DFT results

We ran DFT-r2SCAN on an osmium-for-hafnium substitution (Os_Hf) in monoclinic HfO2 (space group P2_1/c, No. 14) (M_tot = 0 μ_B at q = -2, M_tot = 1 μ_B at q = -3) (remark: a lower electronic state was found; one charge is never the lowest (negative U); one vibration describes it poorly; the carrier changes its orbital on the way; from an extrapolated curve; such barriers missed their lab check, and real ones can be far lower) and found that its Marcus barrier for electron capture in charge state -2 is 0.37 eV.
We ran PBEsol with a finer k-mesh on r²SCAN+rVV10 geometries on a shorted capacitor of monoclinic (P21/c) Hf0.5Zr0.5O2 (001) between W(110) electrodes (8 cation planes thick, ordered alloy, clamped to the polar phase's lattice, twofold axis a along the polar phase's long axis, bcc W strained to fit the film, abrupt single-domain model) (remark: not checked against measurements) and found that its energy difference ΔE with respect to the equivalent polar-film capacitor is -8 meV per formula unit.
When the dissociation of CH3Br into CH3 and Br in the gas phase is calculated with r²SCAN-D4//ωB97X-D3(BJ) (remark: not checked against measurements), the bond dissociation energy at 0 K is 2.82 eV.
When gaseous BCl3(thf) (name: trichloro(tetrahydrofuran)boron) is calculated with ωB97X-D3(BJ), the distance from the B centre to the nearest ligand Cl atom is 1.817 Å, the longest center-to-ligand B–Cl distance is 1.838 Å, the B–O separation is 1.579 Å, the chlorine–boron–chlorine angle is 113 degrees and the Cl-B-O bond angle is 106 degrees.
We ran RPBE + defect scattering theory on an iron-for-nickel substitution (Fe_Ni) in AlNi (space group Pm-3m, No. 221) (remark: not checked against measurements; it's magnetic in only some functionals) and found that its specific residual resistivity (dilute limit) is 4.31 μΩ cm per at.%.
We ran HISS on oxygen vacancy (V_O) in amorphous indium gallium zinc oxide with In:Ga:Zn = 1:2:1 (realization no. 7 of the 171-atom cell) (remark: a learned potential made the glass; not checked against measurements) and found that its percolation threshold energy for long-range hopping above the most stable site, charge state +2 is 2.10 eV.
We ran PBEsol (partly with r²SCAN force constants) + T-matrix on a tungsten-for-boron substitution (W_B) in c-BP (net charge -1 e) (remark: not checked against measurements; from a small supercell, whose images affect the defect strongly) and found that its ν_res for phonon scattering is 2.9 THz.
We ran RPBE on the Al vacancy on Al/Y-terminated D019 Al3Y(10-10) (ideal bulk truncation, energetically most favorable termination) (remark: the same calculation in r2SCAN missed its lab check on pure metals' adatoms) and found that its migration energy along [001] is 0.82 eV and its sum of formation and migration energies for diffusion along [001], stoichiometric composition at 300 °C is 1.89 eV.
We ran DFT-HSE06 on vacant Se site in free-standing monolayer 1T-SnSe2 (remark: such values missed their lab check) and found that its (+/2+) defect level above the top of the valence band is 0.57 eV, its (+/2+) defect level below the bottom of the conduction band is 0.95 eV, its (+2/+1) transition level referenced to vacuum is -6.01 eV, its (0/+) defect level above the top of the valence band is 0.84 eV, its (0/+) defect level below the bottom of the conduction band is 0.68 eV and its (+1/0) transition level referenced to vacuum is -5.74 eV.
When splitting of chemisorbed CCHCHCHCHC into adsorbed CCHCHCCHC and a hydrogen adatom on Si-terminated C54-type TiSi2(111) is calculated with harmonic transition-state theory on r²SCAN+rVV10//rev-vdW-DF2 (remark: the same calculation in rev-vdW-DF2 missed its lab check on barriers; the surface itself rearranges; the barrier may be far too high, as the path may not begin at the reactant's lowest pose), the log10 of the forward rate constant in s⁻¹ at 200 °C is 0.6, the log10 of the forward rate constant in s⁻¹ at 300 °C is 2.7, the log10 of the forward rate constant in s⁻¹ at 400 °C is 4.2 and the log10 kb (s⁻¹ per site, unit coverages) at 300 °C is 0.5.
We ran B2GP-PLYP-D3(BJ)//ωB97X-D3(BJ) on the gas-phase dissociative ionization e⁻ + AlMe(NMe2) → AlMe + NMe2⁺ + 2 e⁻ (remark: not checked against measurements; a ground state's spin is unsure; the ion is taken intact, though it has a lower isomer) and found that its 0 K thermochemical limit for the reaction is 11.25 eV.
We ran a collision-limit estimate on r²SCAN-D4//PBE0-D3(BJ) with Lindemann falloff on the gas-phase reaction BH2F → BHF + H (remark: not checked against measurements) and found that its log10(k_max / s⁻¹) at 300 °C in 100 Pa N2, with k_max an upper bound on the rate constant is -26.1.
When HfO2:Al (Pca2₁, 6.25% cation-site substitution, 1.56% of O sites vacant for charge balance) (zero stress, single Hf30Al2O63 SQS, single domain, axis 1 ∥ long axis, axis 3 ∥ P (fluorite reference)) is calculated with DFT-HSE06 (remark: not checked against measurements), the stiffness matrix element C44 is 80 GPa, the stiffness matrix element C55 is 59 GPa and the stiffness matrix element C66 is 103 GPa.
We ran CCSD(T)//ωB97X-D3(BJ) on the gas-phase DEA reaction GeH3F + e⁻ → GeH3 + F⁻ (remark: not checked against measurements) and found that its 0 K thermochemical limit for the reaction is 2.04 eV.
We ran PBEsol on rescaled r²SCAN geometries on a free-standing wire, 0.77 nm across and running along [001], of MoSi2 (space group I4/mmm, No. 139) (27 atoms/cell, cell formula Mo9Si18) (remark: this method missed its lab check on elements' work functions) and found that its Φ is 4.46 eV.
When an additional H atom in a-Pd78Cu6Si16 (average over simulation cells, zero-point energy not included) is calculated with PBEsol on rescaled r²SCAN geometries (remark: the same calculation in r2SCAN missed its lab check on diffusion barriers; a lowest site has an imaginary mode, so a lower one may exist; for H in metallic glasses such barriers are mostly above the measured ones; a learned potential made the glass), the diffusion activation energy is 0.36 eV.
When TaAl3 (space group I4/mmm) (D022 structure, in tension along [001], other stresses relaxed) is calculated with DFT-r2SCAN, the ε_trans (⊥ load, ⊥ [100]) at ε_axial = +1% is -0.2 %, the ε_trans (⊥ load, ⊥ [100]) at ε_axial = +2.5% is -0.4 %, the ε_trans (⊥ load, ⊥ [100]) at ε_axial = +5% is -0.6 %, the ε_trans (⊥ load, ⊥ [100]) at ε_axial = +7.5% is -0.9 %, the ε_trans (⊥ load, ⊥ [100]) at ε_axial = +10% is -1.1 % and the ε_trans (⊥ load, ⊥ [100]) at ε_axial = +12.5% is -1.2 %.
We ran HSE06 on r²SCAN geometries on an H atom (of a hydroxyl; nearest O at 0.980 and 1.87 Å; its O has Zn at 2.08 Å (which has 5 O), In at 2.24 Å (5 O), Zn at 2.26 Å (5 O)) at interstitial H (charge -1; as a hydroxyl; nearest metals Zn at 2.5 Å, Zn at 2.6 Å, In at 2.6 Å, In at 2.6 Å and In at 2.8 Å) in amorphous indium zinc oxide with an atomic In:Zn ratio of 2:1 (remark: such values missed their lab check, which had only other elements; a learned potential made the glass; it may ionize in a larger cell; metals trap two of the electrons, and in HSE06 such forms are almost never as stable as charge +1; includes a lasting rearrangement of the glass) and found that its NQCC C_Q for ²H is 0.249 MHz and its asymmetry parameter η of the electric field gradient tensor is 0.05.
When a stack of SiO2 on relaxed Si0.5Ge0.5(001) (IF1) is calculated with DFT-HSE06 (remark: one small model of the interface; the alloy is an ordered stand-in; this method missed its lab check), the VBO, Si0.5Ge0.5 relative to a-SiO2, Ev(Si0.5Ge0.5) − Ev(a-SiO2) is 4.28 eV and the conduction band offset, EC(a-SiO2) − EC(Si0.5Ge0.5) is 2.27 eV.
We ran rev-vdW-DF2 with HSE06 band edges on a nitrogen-for-oxygen substitution (N_O) in paratellurite (O2Te) (chemical potentials referenced to the elemental phases) (remark: not checked against measurements) and found that its defect formation energy at mid-gap is 3.66 eV and its stable charge state q at midgap EF is -1 e.
We ran PBEsol + Boltzmann transport with a constant mean free path on IrSn4 (space group Ccce, No. 68) (DFT-r2SCAN optimised structure, c0 < a0 < b0) (remark: the same calculation in r2SCAN missed its lab check) and found that its normal Hall coefficient at 295 K (low field along a, negative for n-type conduction) is 4.59 ×10⁻¹⁰ m³/C, its ordinary low-field Hall coefficient RH for B ∥ b at 295 K (negative for electrons) is 5.71 ×10⁻¹⁰ m³/C, its normal Hall coefficient at 295 K in a weak magnetic field parallel to c (negative for n-type conduction) is 3.82 ×10⁻¹⁰ m³/C and its low-field ordinary Hall constant at 295 K, averaged over field directions (positive if hole-like) is 4.71 ×10⁻¹⁰ m³/C.
We ran PBEsol (partly with r²SCAN force constants) + T-matrix and Boltzmann transport on W on Ga's site in beta-Ga2O3 (space group C2/m) (octahedral Ga site, charge +3, no free-carrier scattering, averaged over directions) (remark: the same calculation in r2SCAN missed its lab check on dopants that give free carriers; the defect's scattering is probably a little low; the change in the bonds probably reaches beyond the atoms calculated) and found that its number density of defects degrading the 300 K lattice thermal conductivity by 10% is 1e+19 per cm³ and its number density of defects degrading the 300 K lattice thermal conductivity by 50% is 1.7e+20 per cm³.
We ran PBE0-D3(BJ) on the gas-phase reaction Ti(NiPr2)(OMe)3 → Ti(OMe)3 + NiPr2 (remark: not checked against measurements) and found that its BDE at 298 K is 279.7 kJ mol⁻¹ and its entropy of reaction, ΔS_rxn (T = 298 K, P = 1 bar) is 228 J/(mol K).
When the gas-phase ligand-exchange reaction ZnCl2 + SiH2Cl2 → ZnHCl + SiHCl3 is calculated with transition-state theory with Eckart tunneling on PW6B95-D3(BJ)//ωB97X-D3(BJ) (remark: not checked against measurements), the log10 k_HPL at 100 °C (k in cm³/molecule/s) is -24.6, the log10 k_HPL at 200 °C (k in cm³/molecule/s) is -22.3, the log10 k_HPL at 300 °C (k in cm³/molecule/s) is -20.9 and the log10 k_HPL at 400 °C (k in cm³/molecule/s) is -19.8.